{"compound": "AlN", "system": "nearest-neighbor O_N–V_Al pair, charge state -2, Cs symmetry", "method": "RPBE at r²SCAN's lattice", "mean separation of the defect's oxygen atom from 3 neighbouring aluminum atoms [angstrom]": 1.827}
{"compound": "AlAs", "system": "nearest-neighbor O_As–Si_Al pair, q = +1, C3v", "method": "PBEsol at r²SCAN's lattice", "⟨d(O–Al)⟩ (defect O, 3 neighbors, 64-site cell, 1 k-point) [angstrom]": 1.913, "⟨d(Si–As)⟩ (defect Si, 3 neighbors, 64-site cell, 1 k-point) [angstrom]": 2.377}